{"compound": "an SnS-type monolayer of GeTe", "system": "uniform polarization reversal at fixed lattice, s is the path length over all atoms", "method": "r²SCAN+rVV10", "remark": "not checked against measurements", "polar shift of the metal sublattice along the armchair (AC) direction at s = 0.08 Å [Å]": 0.30, "polar shift of the metal sublattice along the armchair (AC) direction at s = 0.17 Å [Å]": 0.24, "polar shift of the metal sublattice along the armchair (AC) direction at s = 0.25 Å [Å]": 0.17, "polar shift of the metal sublattice along the armchair (AC) direction at s = 0.34 Å [Å]": 0.09, "polar shift of the metal sublattice along the armchair (AC) direction at s = 0.45 Å [Å]": 0.00}